First-principles data

Formula, Symmetry, System, Theory, Remark, Surface energy [J/m2]
HfZrOsPdSb2, Pmm2, (001) surface, r2SCAN, may be polar, 1.6
NaInSb4(110) slab, "F222, No. 22", -, r²SCAN+rVV10, perhaps lowered by a distortion, 0.5